Simulation summary

USb2O6 (space group C2/m) by rVV10 → E_f -2.3 eV/atom
Ca2Ni3CuGe2 (calcium nickel copper germanide) (space group P3m1) by WC → calculated band gap 0.0 eV
A15 V3Au by SevenNet-0 (machine-learned potential) → E_f 0.0 eV/atom
SrMg2P2 (strontium magnesium phosphide) (space group I4/mmm) by r2SCAN meta-GGA → CBM effective mass 0.30 mₑ
ordered AlAs0.5P0.5 (space group P-6m2), (1+1) SL by DFT (PBEsol) → density of states within about 0.4 eV of the Fermi energy 0.214 states/eV per atom, frequency of the highest optical mode at Γ in the computed cell 388.8 1/cm
CoNi2InSb (cobalt nickel indium antimonide) (space group P-6m2) by GAM → density of states within about 0.4 eV of the Fermi energy 0.839 states/eV per atom
Pt2Pd2Fe3Co3 intermetallic (space group Pmn2_1), (2+2) SL by DFT (PBEsol) → mean separation ⟨d⟩ between iron and its 11 closest neighbors 2.568 Å
Ni2AsSe2, nanosheet by r2SCAN meta-GGA (remark: doubtful: it includes the strain energy of another functional's geometry) → E_f -0.3 eV/atom
BaSrCd2Sb4 (barium strontium cadmium antimonide) (space group P4mm), (3+3) SL by HSE06 hybrid DFT → mean atomic volume 31 Å³/atom
GaTeSiAs, nanosheet, parallel-stacked bilayer, Te on top of Si by r2SCAN+D3(BJ) → adhesion energy between the two layers 0.280 J/m²
CoPtNiSi3 (space group R3m) by r2SCAN meta-GGA → lattice parameter a 3.720 Å, cell parameter along the c axis 20.24 Å, crystallographic density D_x 8.152 g cm⁻³, average nearest-neighbor distance ⟨d_NN⟩ 2.307 Å, mean separation ⟨d⟩ between platinum and its 10 closest neighbors 2.632 Å
IrSiP (space group Pmn21) by mBEEF → mean atomic volume 15 Å³/atom
Ru2BC (space group P-6m2), (2+2) SL by DFT (PBEsol) → density of states within about 0.4 eV of the Fermi energy 0.356 states/eV per atom
Sc4Au2ZnAl intermetallic (space group R-3m) by MACE-MPA-0 (machine-learned potential) → mean atomic volume 20 Å³/atom
PdAl2 intermetallic (space group Fm-3m) by HSE06 hybrid DFT → density of states within about 0.4 eV of the Fermi energy 0.327 states/eV per atom
Hf2FeIr intermetallic (space group Fm-3m) by DFT (PBEsol) → E_f -0.7 eV/atom